Computed values

* NaCl-type AsPa, (100) face: r²SCAN+rVV10 work function 3.25 eV
* Fe5Ni4 (space group I4/mmm), (103) surface: r²SCAN work function 4.28 eV
* CuRhZr (space group #62), (101) face: r²SCAN work function 4.26 eV
* Ge3LaV (space group #194), (10-10) face: r²SCAN+rVV10 work function 3.88 eV